Simulation summary

According to optB88-vdW, a (110)-oriented surface of B2 TiZn (space group Pm-3m) (6.6 Å thick layer) has a work function Φ of 4.47 eV.
At the GGA-PBE level, a (11-20)-oriented surface of Be3MgO4 (space group P3m1) (4.3 Å thick layer) shows an average nearest-neighbor distance of 1.623 angstrom, a distance between the top and bottom atomic planes of the slab of 3.313 angstrom and a min. internuclear distance of 1.533 angstrom.